Relaxed structures from a DFT study of Bi at the coincidence interface of Cu(111) with N-terminated wurtzite AlN(000-1)

They can include metastable forms and reference structures, such as a clean host or a free molecule. Learned potentials proposed many of the starting structures, and made any amorphous part.

A slab (Al36Cu88N36, net moment 5.9 μB), relaxed in r2SCAN with the first 31 atoms held:
160
Lattice="8.849 2.1896 0 -6.3207 6.5687 0 0 0 35.87" pbc="T T F"
N 1.267 1.196 14.029
N 4.219 1.945 14.029
N 7.164 2.667 14.021
N -0.851 3.387 14.015
N 2.095 4.127 14.029
N 5.051 4.865 14.015
N -2.94 5.584 14.015
N -0.003 6.316 14.021
N 2.949 7.043 14.021
Al 0.829 2.896 14.648
Al 3.787 3.656 14.648
Al -3.355 7.284 14.648
Al -4.211 4.38 14.658
Al 6.729 4.367 14.658
Al -1.257 5.089 14.658
Al 1.676 5.836 14.672
Al -0.412 8.021 14.672
Al 2.525 8.737 14.672
Cu -0.004 0.984 17.049
Cu 6.314 3.134 16.995
Cu -1.249 3.168 16.955
Cu -2.552 5.348 16.955
Cu 0.017 5.346 16.995
Cu 2.546 5.334 17.049
Cu 5.061 5.319 16.955
Cu -5.071 5.355 16.995
Cu -1.282 7.519 17.049
Cu 1.263 7.531 16.978
Cu 2.513 0.97 17.111
Cu 3.792 3.136 17.111
Cu 1.276 3.161 17.111
N 0.842 2.909 6.502
N 4.634 6.559 6.502
N -0.423 8.018 6.501
N 3.791 3.639 6.729
N 6.74 4.369 6.729
N -1.265 5.098 6.729
N 1.684 5.828 6.728
N -3.372 7.288 6.729
N 2.527 8.748 6.728
Al 1.244 1.284 7.069
Al 4.29 1.914 7.068
Al 7.104 2.61 7.066
Al -0.767 3.373 7.067
Al 2.047 4.07 7.069
Al 5.036 4.933 7.067
Al -3.008 5.53 7.067
Al -0.02 6.393 7.066
Al 3.025 7.023 7.066
N 1.265 1.201 9.017
N 4.208 1.938 9.017
N 7.166 2.669 9.015
N -0.848 3.396 9.016
N 2.109 4.129 9.017
N 5.055 4.851 9.016
N -2.947 5.59 9.016
N 0.001 6.31 9.015
N 2.943 7.047 9.015
Al 0.842 2.908 9.585
Al 3.79 3.639 9.596
Al 6.74 4.368 9.592
Al -1.264 5.098 9.592
Al 1.685 5.829 9.595
Al 4.634 6.56 9.58
Al -3.372 7.289 9.596
Al -0.423 8.018 9.583
Al 2.527 8.748 9.594
N 0.842 2.907 11.512
N 3.789 3.64 11.519
N 6.738 4.367 11.512
N -1.262 5.097 11.512
N 1.685 5.829 11.515
N 4.634 6.562 11.505
N -3.37 7.29 11.519
N -0.423 8.017 11.508
N 2.526 8.749 11.515
Al 1.263 1.203 12.104
Al 4.216 1.938 12.104
Al 7.161 2.665 12.099
Al -0.847 3.392 12.094
Al 2.102 4.127 12.104
Al 5.054 4.86 12.094
Al -2.947 5.584 12.094
Al 0 6.315 12.099
Al 2.949 7.046 12.099
Cu -0.008 2.425 19.119
Cu 5.069 2.409 19.135
Cu 7.582 2.411 19.107
Cu -3.803 4.606 19.064
Cu -1.266 4.618 19.06
Cu 1.266 4.627 19.134
Cu 3.8 4.613 19.123
Cu 6.326 4.604 19.061
Cu -5.073 6.795 19.133
Cu -2.532 6.791 19.121
Cu 0.006 6.802 19.108
Cu 2.522 6.804 19.112
Cu 2.527 2.423 19.166
Cu -2.533 3.876 21.12
Cu -1.276 1.681 21.155
Cu 1.255 1.686 21.191
Cu 3.793 1.683 21.189
Cu 6.324 1.68 21.182
Cu -0.01 3.876 21.16
Cu 2.525 3.889 21.197
Cu 5.057 3.878 21.166
Cu -3.798 6.061 21.168
Cu -1.259 6.06 21.154
Cu 1.265 6.071 21.183
Cu 3.789 6.075 21.168
Cu 2.52 8.254 21.182
Cu -0.015 0.955 23.238
Cu 2.519 0.956 23.248
Cu -1.278 3.139 23.202
Cu 3.788 3.15 23.244
Cu 6.312 3.142 23.234
Cu 1.258 3.151 23.245
Cu -2.527 5.333 23.203
Cu 0.004 5.326 23.226
Cu 5.055 5.343 23.212
Cu -1.263 7.52 23.233
Cu -5.072 5.341 23.252
Cu 2.527 5.352 23.265
Cu 1.266 7.52 23.258
Cu -0.024 2.406 25.281
Cu 2.517 2.415 25.315
Cu 5.05 2.41 25.301
Cu 7.572 2.39 25.307
Cu -3.786 4.627 25.259
Cu -1.26 4.574 25.255
Cu 1.277 4.609 25.328
Cu 3.81 4.626 25.291
Cu 6.303 4.6 25.279
Cu 0.007 6.746 25.283
Cu -5.098 6.798 25.314
Cu -2.52 6.786 25.276
Cu 2.497 6.808 25.395
Cu -1.352 1.622 27.311
Cu 3.793 1.654 27.337
Cu 0.048 3.831 27.337
Cu -2.517 3.884 27.317
Cu 2.632 3.918 27.332
Cu -1.23 5.957 27.306
Cu -3.831 6.155 27.3
Cu 3.856 6.196 27.323
Cu -0.017 8.086 27.299
Cu 1.204 1.718 27.357
Cu 5.068 3.854 27.39
Cu 1.319 5.994 27.644
Cu 2.486 8.291 27.608
Cu 6.542 2.576 29.331
Cu -3.41 5.092 29.341
Cu -1.587 7.087 29.339
Cu 2.31 1.083 29.356
Cu -0.316 2.002 29.373
Cu 4.05 2.899 29.441
Cu 1.526 3.554 29.367
Cu -1.026 4.472 29.358
Cu 5.996 4.893 29.438
Cu 3.47 5.208 29.363
